Formula & Symmetry & Case & Theory & Remark & Electron effective mass [m_0] \\
\hline
Al2LuScO6 & #121 & - & PBEsol & - & 1.17 \\
GaIn3O6 & #146 & - & PBEsol & - & 0.14 \\
alumotantite (TaAlO4) & - & -2% [010] uniaxial strain & PBE & doubtful & 1.11 \\
InLiSe2 & #140 & - & LDA & - & 0.20 \\
CuLaOS & #129 & (110) biaxial strain, ε = +0.5% & PW91 & doubtful & 0.72 \\
cubic perovskite SnPbO3 & #221 & under an applied pressure of 9 GPa & PBE & - & 0.27 \\
Al8As7Sb & #6 & -1.2% [010] uniaxial strain & r2SCAN & doubtful & 0.31 \\
BiAgSeTe & #160 & (11-20) biaxial strain, ε = +1.2% & PBEsol & doubtful: the k-points may have missed a band edge, or a crossing of bands & 0.38 \\
monoclinic HfO2 & - & - & PBE & - & 1.47 \\
Ga3Al4PAs6 & Cm & - & WC & - & 0.08 \\
SrBi2Ta2O9 & I4/mmm & -3% biaxial strain in the (001) plane & r2SCAN & - & 0.43 \\
GaScYN3 & #44 & cell parameters taken from YScAlN3 & r2SCAN & - & 0.37 \\
VAgK2S4 & #70 & - & r2SCAN+rVV10 & - & 4.64 \\
ZrZnI6 & #146 & under +4.5% shear between [11-20] and [1-100] & PBE+D3(BJ) & doubtful & 0.65 \\
Hf2SiN4 & #122 & (001) biaxial strain, ε = -2.4% & PBE & - & 0.50 \\
wurtzite BeO & #186 & - & AM05 & - & 0.60 \\
TiZrSeS3O2 & - & isolated sheet & PBEsol & - & 0.52 \\
ZrSiC2 & #160 & under an applied pressure of 2.5 GPa & PBEsol & - & 0.73 \\
NbScO4 & #115 & cell parameters taken from AlNbO4 & PBE & doubtful & 0.65 \\
In2Cs2Br3F3 & #160 & (0001) biaxial strain, ε = +3.6% & PBEsol & - & 0.68 \\
Pb2Se2VO8Cl & #4 & under an applied pressure of 6 GPa & LDA & - & 1.94 \\
Pb2Lu2O7 & #12 & - & r2SCAN+rVV10 & - & 0.34 \\
ZrSrO3 & #221 & cell parameters taken from SrTiO3 & PBE & - & 0.44 \\
alpha-V2O5 & #59 & +1% biaxial strain in (100), no Poisson relaxation & PBE & - & 3.11 \\
CsLi6BiO6 & R-3m & - & PBE & - & 0.44 \\
Ge2ZrTiO6 & #25 & - & r2SCAN & - & 0.44 \\
ZnCdBr4 & #10 & - & LDA & - & 0.24 \\
AlGa3N4 & #156 & - & PBEsol & - & 0.22 \\
AlB2N3 & #44 & under +0.75% shear between [010] and [001] & mBJ & - & 0.43 \\
GeSiO4 & #113 & +2% biaxial strain in (001), no Poisson relaxation & PBEsol & - & 0.32 \\
ScNa3F6 & #225 & cell parameters taken from Na3AlF6 & PBEsol & doubtful: a control may not isolate what it is meant to, or may not be quite as described & 0.58 \\
MgLa2O4 & I4/mmm & - & r2SCAN+D4 & - & 0.55 \\